ωB97M-V/SMD//B3LYP-D4 predicts that the first intermediate in the aqueous cleavage of the Si-Si bond of SiH2(OH)-Si(SiH3)3 (a cluster model of silicon) by OH⁻ (3 further explicit waters, etchant at 1 mol/L, associative path; at this point: adduct) has a Wiberg bond order (WBO) of the silicon–silicon bond to the leaving group of 0.65, a central Si atomic charge (IAO) of 1.10 e and a partial charge on the leaving silicon from intrinsic atomic orbital analysis of -0.31 e. harmonic transition-state theory on rev-vdW-DF2 gives C2_ads → 2 C_ads on TaSi2(10-12) (Si-term.) (remark: this method missed its lab check on barriers; the surface itself rearranges; the saddle has no imaginary mode on a rigid slab) a log₁₀(k_−1/s⁻¹), reverse step, per site with θ = 1 for each reacting adsorbate, T = 300 °C of 6.0. r2SCAN predicts that BaMg2Sn2 in P4/nmm (r2SCAN structure) has a ⟨v_F⟩ of 9.46 ×10⁵ m/s. PBE0-D3(BJ)//ωB97X-D3(BJ) gives the gas-phase dissociative ionization e⁻ + SnMe2(OH) → SnMe2⁺ + OH + 2 e⁻ (remark: not checked against measurements) a thermochemical threshold E_th(0 K) of 10.37 eV. rev-vdW-DF2 predicts that a 5-layer stack of BN in Ab Ba Cb Bc Cb stacking (bottom-up stacking notation, uppercase anions) (remark: not checked against measurements) has a lattice const. (fixed to the 1L value) of 2.509 Å, an E_b per interface of 21.21 meV/Å^2, a ΔV (top vacuum − bottom vacuum) of -142.8 mV and a perpendicular 2D polarization P_⊥ (positive from bottom to top) of -1.264 pC/m. r2SCAN+rVV10 gives the ligand transfer F* + SiCl2(CH3)2 → Cl* + SiFCl(CH3)2, which hands Cl to the added Hf atom (originally bonded to 6 F) on HfF4(100) with a single extra HfF4 formula unit (in-plane supercell area: 1.52 nm2) a chlorine-hafnium distance in the transition-state geometry, for the bond that forms of 2.51 Å, a silicon-fluorine distance in the transition-state geometry, for the bond that forms of 1.97 Å, a Si-Cl separation at the saddle point (bond broken in the reaction) of 2.44 Å, a F-Hf separation at the saddle point (bond broken in the reaction) of 2.03 Å and a lower bound on the magnitude of the transition-state imaginary frequency of 115 cm-1. binary-encounter-Bethe (BEB) theory on Hartree-Fock orbitals with an ωB97M-V threshold predicts that gaseous AsMe2 (name: dimethylarsenic) (remark: not checked against measurements) has a maximum total electron ionization cross section σ_max of 10.2 Å² and an E(σ_max) for electron-impact ionization of 64 eV. r2SCAN gives Al interstitial in amorphous SiBCN with an H content of 8% (charge state q = +1, arithmetic mean over cells) (remark: the glass is a bond-switching model) a Bader charge of Al at the migration saddle point of 1.65 e, a saddle-point net spin moment for migration of 0 Bohr magnetons, a NN distance of Al (migration transition state, TS) of 1.96 Å and a strain energy of the amorphous host at the migration saddle point of 1.79 eV. optB88-vdW//rev-vdW-DF2 predicts that the reaction AlH(acac)* → Al(acac)* + H* on Co(0001) (acac: acetylacetonate) (remark: this method puts whole depositions too far uphill) has a ΔE of reaction with adsorbates at infinite separation of -0.08 eV. r2SCAN-D4//ωB97X-D3(BJ) predicts that gaseous CH2I2 (name: diiodomethane) (remark: this method's mean absolute error is over its lab check's limit) has an ionization energy without geometry relaxation of 8.95 eV. r2SCAN+rVV10 predicts that a C atom (bonded to H, O and 2 C) of intact adsorbed iPrOH on InGaZnO4 (amorphous, bare surface) (adsorbed at a surface density of 0.86 × 10¹⁴ per cm²) (remark: one small patch, and a learned potential made the glass) has a C-H bond distance of 1.09 Å, a C-O bond distance of 1.46 Å, an interatomic distance between bonded C atoms of 1.51 Å and a perpendicular height above the outermost heavy atom of the adsorbate-free substrate of 1.4 Å. rev-vdW-DF2 gives C6H6 on W(110) a ΔE_ZPE,ads of -0.1 eV, a Bader charge on the adsorbate (net) of -0.97 e, a change in work function due to adsorption of one adsorbate per 1.14 nm² of -0.75 eV and a highest adsorbate normal-mode frequency (harmonic approximation) of 3076 cm-1.